We ran DFT (r2SCAN) on Nb2ZrCr (space group #65) and found that its density of states within about 0.4 eV of the Fermi level is 1.125 states/eV per atom, its shear modulus (Hill average) is 27.23 GPa, its Young's modulus (Hill average) is 76.92 GPa, its Poisson's ratio (Hill average) is 0.412, its longitudinal speed of sound in a polycrystal is 4.847 km/s and its transverse speed of sound in a polycrystal is 1.872 km/s.
We ran DFT (PBEsol) on platinum substituting for manganese in orthorhombic MnAl6 (substituted fraction x = 1/6) and found that its substitution energy is -1.08 eV.
When Li substituting for Mo in 2H-MoTe2 (space group P63/mmc) (1 in 8) is calculated with hybrid DFT (HSE06), the theoretical gap between filled and empty levels is 0.000 eV and the largest spin moment on one atom is 0.324 μB.
We ran DFT (PBEsol) on the (001) face of CoNi5 (space group #10) (t_film = 18.0 Å) and found that its work function is 5.15 eV.
When La substituting for Sr (site 1 of 2) in Sr3Fe2CoO9 (space group P-3m1) (1 in 9) is calculated with hybrid DFT (HSE06) (remark: doubtful: the cells may be in different spin or electronic states, so their differences needn't come from the stated change), the substitution energy is -3.60 eV.
When the (010) face of MnFe4 (space group #69) (t_film = 3.9 Å) is calculated with SevenNet-0 (machine-learned potential), the surface energy is 1.57 J/m².
When the (101) surface of NbPd2Al3 (space group P4/mmm) (5.6 Å film) is calculated with r2SCAN+SOC, the work function is 4.47 eV.
We ran DFT (PBEsol) on the (001) face of RuInO4 (space group #13) (t_film = 5.2 Å) (remark: not the ground state) and found that its work function is 5.41 eV.
When EuCdPb (space group P63mc) is calculated with HSEsol, the density of states within about 0.2 eV of the Fermi level is 0.089 states/eV per atom, the spin polarisation near the Fermi level is 32.58 % and the largest spin moment on one atom is 6.997 μB.
When the (001) face of TiV (space group #129) (t_film = 19.3 Å) is calculated with hybrid DFT (HSE06) (remark: doubtful: it includes the strain energy of another functional's geometry), the surface energy is 1.53 J/m².
We ran DFT (r2SCAN) on the (10-11) surface of Ir2Rh (space group P-3m1) (11.0 Å film) and found that its density of states within about 0.2 eV of the Fermi level is 1.171 states/eV per atom.
We ran SCAN on Sr3Mg4Y (space group #123) and found that its density of states within about 0.4 eV of the Fermi level is 0.867 states/eV per atom.
We ran DFT (PBEsol) on the (010) surface of Sr5Si4 (space group C2/m) (7.2 Å film) and found that its density of states within about 0.2 eV of the Fermi level is 0.646 states/eV per atom.
We ran r2SCAN+rVV10 on a neutral Al-on-Mn antisite (next to 4 Fe and 4 Mn) in Mn2FeAl (space group F-43m) (32-atom cell) (remark: doubtful: a reported test of magnetic order or of stability may not show what is said of it) and found that its net spin moment of the cell is 67.29 μB and its largest spin moment on one atom is 3.507 μB.
We ran DFT (PBEsol) on the (110) surface of Hf2TaNi (space group P4/mmm) (11.0 Å film) and found that its work function is 4.19 eV.
When the (010) face of AuCuNi3Sn2 (space group #8) (t_film = 5.9 Å) is calculated with hybrid DFT (HSE06), the density of states within about 0.2 eV of the Fermi level is 0.402 states/eV per atom.